First-principles data

orthorhombic La4ZnGaO (No. 63) by DFT-r2SCAN → 4s-projected electron count per Ga site in the occupied bands 1.2, Ga 4s-band center vs. E_F (occupied states) -6.00 eV, 4p-projected electron count per Ga site in the occupied bands 2.2, Ga 4p-band center vs. E_F (occupied states) -1.44 eV, 2p-projected electron count per O site in the occupied bands 4.7, O 2p-band center vs. E_F (occupied states) -5.39 eV
Lu2FeC4 (Ibam) by DFT-r2SCAN → 2p-projected electron count per C site in the occupied bands 3.2, C 2p-band center vs. E_F (occupied states) -5.05 eV